Calculated properties

tetragonal In1 N2 Sc1 in P4/mmm; GGA-PBEsol; computed minimum direct energy gap: 0.952 eV
zinc-blende GaSb in F-43m, at 2 GPa; B3PW91; computed minimum direct energy gap: 1.343 eV [expt.: GaSb (cubic, F-43m) at ambient pressure: band gap = 0.7 eV (300 K)]
cubic I1 Na1 in Fm-3m; GW (G₀W₀@PBEsol); computed minimum direct energy gap: 5.720 eV [expt.: band gap = 5.9 eV (rock salt, mostly low-temperature values)]
rhombohedral Al1 In1 N2 in R-3m; HSE06@PBE; computed minimum direct energy gap: 3.562 eV [expt.: Al0.5In0.5N (alloy, wurtzite, P63mc): optical gap = 2.56 eV (film, sputtered on sapphire, degenerate n-type 10^20-10^21 cm-3, Burstein-Moss shifted)]
tetragonal Hg1 Mg1 S2 in P-4m2, -1% uniaxial deformation along [001]; PBE0; computed minimum direct energy gap: 2.861 eV
trigonal S1 Se1 Zn2 in P3m1; PBE+D3(BJ); computed minimum direct energy gap: 1.549 eV
zinc blende ZnSe in F-43m; HSE03; computed minimum direct energy gap: 2.321 eV [expt.: band gap = 2.6 eV (300 K)]
cubic BAs in F-43m; GW (G₀W₀@PBE); computed minimum direct energy gap: 4.106 eV [expt.: smallest direct gap = 4.12 eV (298 K, ellipsometry)]
tetragonal Ge1 Pt2 Si1 Ti2 in P-4m2, shear strain of +4.5% between the [001] and [110] directions; r²SCAN0; computed minimum direct energy gap: 2.383 eV
B2NP in Amm2, -3% uniaxial strain along [100]; PBE+D3 (remark: doubtful: the gap is so narrow that the bands may be crossed or inverted); computed minimum direct energy gap: 0.717 eV
zinc blende InP in F-43m, under uniaxial strain of -2.25% in the [001] direction, other dimensions fixed; GW (G₀W₀@LDA); computed minimum direct energy gap: 1.315 eV [expt.: unstrained InP (cubic (-43m), F-43m): band gap = 1.35 eV]
trigonal In1 N3 Sc2 in P-3m1; GGA-PBE; computed minimum direct energy gap: 2.113 eV